Computed values

- amorphous HfO2 with 6.7 F per nm², reaction Ru(tmm)(CO)3 → Ru(tmm)(CO)2* + CO (Ru(tmm)(CO)3 = tricarbonyl(trimethylenemethane)ruthenium) at a full inhibitor layer of butanethiol (bound by BuSH + F* → C4H9S* + HF; 4.2 per nm²), 1.19 nm² cell, gas at 10 Pa: transition-state theory on rev-vdW-DF2//r2SCAN+rVV10 (remark: not checked against measurements; a higher saddle may lie on the way; a surface atom is drawn up, over an unknown barrier; an unconfirmed saddle; one patch of a glass that a learned potential made; the slab has a lower form; with estimated vibrations) log10 of the site-normalised net rate (s⁻¹) at 150 °C, parallel reactions not considered -31.2, log10 of the site-normalised net rate (s⁻¹) at 250 °C, parallel reactions not considered -25.4, log10 of the site-normalised net rate (s⁻¹) at 350 °C, parallel reactions not considered -21.5
- bare W(110) slab, reaction MoO2Cl2 → MoOCl2* + O* at a full inhibitor layer of aniline (bound by aniline → C6H6N* + ½ H2; 2.7 per nm²), 1.48 nm² cell, gas at 10 Pa: transition-state theory on optB88-vdW//r2SCAN+rVV10 (remark: not checked against measurements; a higher saddle may lie on the way; from a constrained structure, not a true saddle; other bonds change too; the product can fall back, so it assumes a further step that takes 1 s; with estimated vibrations) log10 of the site-normalised net rate (s⁻¹) at 250 °C, parallel reactions not considered 1.9, log10 of the site-normalised net rate (s⁻¹) at 400 °C, parallel reactions not considered 1.5, log10 of the site-normalised net rate (s⁻¹) at 550 °C, parallel reactions not considered 1.1
- bare Ru(0001) slab, reaction [C4H10Si]* + Ru(tmm)(CO)3 → [C4H10Si]Ru(tmm)(CO)2* + CO (Ru(tmm)(CO)3 = tricarbonyl(trimethylenemethane)ruthenium) at a full inhibitor layer of butylsilane (bound by SiH3(nBu) → SiC4H10* + H2; 6.3 per nm²), 1.57 nm² cell, gas at 10 Pa: transition-state theory on rev-vdW-DF2//r2SCAN+rVV10 (remark: not checked against measurements; from a constrained structure, not a true saddle; the final products' energy is unknown; the reference layer relaxed to a lower form; with estimated vibrations) log10 of the site-normalised net rate (s⁻¹) at 150 °C, parallel reactions not considered -110.4, log10 of the site-normalised net rate (s⁻¹) at 250 °C, parallel reactions not considered -89.6, log10 of the site-normalised net rate (s⁻¹) at 350 °C, parallel reactions not considered -75.4
- bare TiN(100), reaction 2 C2H5S* → C4H10S* + S* at a full inhibitor layer of ethanethiol (bound by EtSH → C2H5S* + ½ H2; 5.0 per nm²), 1.78 nm² cell: transition-state theory on rev-vdW-DF2//r2SCAN+rVV10 (remark: r2SCAN+rVV10 missed its lab check on layers' densities and losses; other bonds change too; the loss may only thin the layer; the product can fall back, so it assumes a further step that takes 1 s; the products may lie far above their lowest places; with estimated vibrations) log10 of the site-normalised net rate (s⁻¹) at 150 °C, parallel reactions not considered -3.7, log10 of the site-normalised net rate (s⁻¹) at 250 °C, parallel reactions not considered -1.6, log10 of the site-normalised net rate (s⁻¹) at 350 °C, parallel reactions not considered -1.3, log10 of the site-normalised net rate (s⁻¹) at 450 °C, parallel reactions not considered -1.2
- amorphous SiO2 with 4.1×10¹⁴ OH/cm², reaction [C6H6O3P]* + Ru(tmm)(CO)3 → [C6H6O3P]Ru(tmm)(CO)2* + CO (Ru(tmm)(CO)3 = tricarbonyl(trimethylenemethane)ruthenium) at a full inhibitor layer of phenylphosphonic acid (bound by PhPO3H2 + OH* → PC6H6O3* + H2O; 3.4 per nm²), 1.45 nm² cell, gas at 10 Pa: transition-state theory on ωB97M-V//r2SCAN+rVV10 (remark: not checked against measurements; an unconfirmed saddle; one patch of a glass that a learned potential made; the slab has a lower form; with estimated vibrations) log10 of the site-normalised net rate (s⁻¹) at 150 °C, parallel reactions not considered -13.7, log10 of the site-normalised net rate (s⁻¹) at 250 °C, parallel reactions not considered -11.4, log10 of the site-normalised net rate (s⁻¹) at 350 °C, parallel reactions not considered -9.9